{"compound": "single gas-phase pair of neutral C and F atoms", "system": "lowest electronic state found", "method": "scalar-relativistic r2SCAN", "energy of the HOMO with the atoms 0.6 Å apart [eV]": -2.36, "energy of the HOMO with the atoms 0.7 Å apart [eV]": -1.69, "energy of the HOMO with the atoms 0.8 Å apart [eV]": -1.64, "energy of the HOMO with the atoms 0.9 Å apart [eV]": -2.12, "energy of the HOMO with the atoms 1 Å apart [eV]": -2.96, "energy of the HOMO with the atoms 1.1 Å apart [eV]": -3.82}